Calculations on V2O3F3 [Cm] with r2SCAN+U+rVV10 yield an electrons per atom (filled shells, V 3d) of 2.8, a band centre from the valence band top (filled shells, V 3d) of -4.25 eV, an electrons per atom (filled shells, O 2p) of 4.6, a band centre from the valence band top (filled shells, O 2p) of -3.72 eV, an electrons per atom (filled shells, F 2p) of 5.6 and a band centre from the valence band top (filled shells, F 2p) of -4.40 eV.
Calculations on ZnScInO4 [Imma] with r2SCAN yield an electrons per atom (filled shells, In 5p) of 0.7, a band centre from the valence band top (filled shells, In 5p) of -2.93 eV, an electrons per atom (filled shells, O 2p) of 5.1 and a band centre from the valence band top (filled shells, O 2p) of -1.91 eV.
With r2SCAN, we obtain for Au3Nb4Zr2C3 [No. 15] an electrons per atom (filled shells, C 2p) of 3.2 and a band centre from the Fermi level (filled shells, C 2p) of -4.13 eV.
With r2SCAN+rVV10, we obtain for C16H17CuNO4S [No. 2] an electrons per atom (filled shells, N 2p) of 3.6, a band centre from the valence band top (filled shells, N 2p) of -4.65 eV, an electrons per atom (filled shells, H 1s) of 0.7, a band centre from the valence band top (filled shells, H 1s) of -5.87 eV, an electrons per atom (filled shells, Cu 3d) of 9.2 and a band centre from the valence band top (filled shells, Cu 3d) of -2.28 eV.
Calculations on GaZnHfSc [No. 99] with r2SCAN yield an electrons per atom (filled shells, Sc 3d) of 2.0, a band centre from the Fermi level (filled shells, Sc 3d) of -1.98 eV, an electrons per atom (filled shells, Hf 5d) of 3.4, a band centre from the Fermi level (filled shells, Hf 5d) of -2.24 eV, an electrons per atom (filled shells, Zn 3d) of 9.9 and a band centre from the Fermi level (filled shells, Zn 3d) of -7.61 eV.
Calculations on SnNa2Se3 [No. 14] with r2SCAN+rVV10 yield an electrons per atom (filled shells, Sn 5s) of 1.2, a band centre from the valence band top (filled shells, Sn 5s) of -7.74 eV, an electrons per atom (filled shells, Sn 5p) of 2.1, an electrons per atom (filled shells, Se 4p) of 4.8 and a band centre from the valence band top (filled shells, Se 4p) of -1.56 eV.
Calculations on Cs2Pt(CN)4 [Imma] with r2SCAN yield an electrons per atom (filled shells, Cs 5p) of 6.0, a band centre from the valence band top (filled shells, Cs 5p) of -6.58 eV, an electrons per atom (filled shells, Pt 5d) of 8.6, a band centre from the valence band top (filled shells, Pt 5d) of -2.29 eV, an electrons per atom (filled shells, C 2p) of 2.6 and a band centre from the valence band top (filled shells, C 2p) of -3.35 eV.
With r2SCAN+rVV10, we obtain for LaPS4 [No. 11] an electrons per atom (filled shells, La 5d) of 1.7, an electrons per atom (filled shells, La 4f) of 0.2, a band centre from the valence band top (filled shells, La 4f) of -1.66 eV, an electrons per atom (filled shells, P 3p) of 2.8, an electrons per atom (filled shells, S 3p) of 4.6 and a band centre from the valence band top (filled shells, S 3p) of -2.46 eV.
Calculations on CrGeON [No. 123] with r2SCAN yield an electrons per atom (filled shells, O 2p) of 5.0, a band centre from the Fermi level (filled shells, O 2p) of -6.55 eV, an electrons per atom (filled shells, N 2p) of 4.2 and a band centre from the Fermi level (filled shells, N 2p) of -5.30 eV.
With r2SCAN, we obtain for Cu2Pd2P [No. 37] an electrons per atom (filled shells, Pd 4d) of 9.3, a band centre from the Fermi level (filled shells, Pd 4d) of -3.08 eV, an electrons per atom (filled shells, Cu 3d) of 9.7, a band centre from the Fermi level (filled shells, Cu 3d) of -2.96 eV, an electrons per atom (filled shells, P 3p) of 3.9 and a band centre from the Fermi level (filled shells, P 3p) of -5.13 eV.
With r2SCAN, we obtain for CuZrTiSe4 [Imma] an electrons per atom (filled shells, Cu 3d) of 9.7, a band centre from the Fermi level (filled shells, Cu 3d) of -2.37 eV, an electrons per atom (filled shells, Zr 4d) of 2.7, an electrons per atom (filled shells, Ti 3d) of 2.7, a band centre from the Fermi level (filled shells, Ti 3d) of -2.49 eV and an electrons per atom (filled shells, Se 4p) of 4.7.
With r2SCAN+U+rVV10, we obtain for (H3O)Fe(AsF6)2F [Pnma] an electrons per atom (filled shells, Fe 3d) of 6.1, a band centre from the valence band top (filled shells, Fe 3d) of -3.01 eV, an electrons per atom (filled shells, H 1s) of 0.3, a band centre from the valence band top (filled shells, H 1s) of -10.69 eV, an electrons per atom (filled shells, As 4s) of 0.6 and a band centre from the valence band top (filled shells, As 4s) of -12.07 eV.